compound & space group & functional & theoretical energy gap [eV] & experiment \\
\hline
tetragonal RbIBr$_{2}$ (rubidium dibromoiodate) & #140 & r2SCAN+rVV10 & 1.86 & - \\
monoclinic La$_{2}$SiO$_{4}$I$_{2}$ & #14 & HSE & 4.57 & - \\
HfTa10O25 & P-4m2 & r²SCAN & 0.00 & - \\
InSCl & Pmmn & HSE & 2.62 & - \\
trigonal MoSe$_{2}$ (molybdenum(IV) selenide) & #157 & HSE & 1.00 & MoSe2 (P63/mmc): band gap 1.1 eV (n-type) \\
orthorhombic Al$_{3}$PS$_{3}$ & #25 & HSE & 2.68 & - \\
trigonal CaIr$_{2}$P$_{2}$ & #154 & HSE & 0.72 & - \\
ThSe2 & Pnma & rev-vdW-DF2 & 0.51 & - \\
VRuAs & Pnma & HSE & 0.00 & - \\
trigonal Mg$_{5}$In & #164 & r²SCAN & 0.00 & - \\
ThHfTe4I4 & C2 & HSE & 1.32 & - \\
tetragonal LiAgF$_{4}$ & #140 & HSE & 3.13 & - \\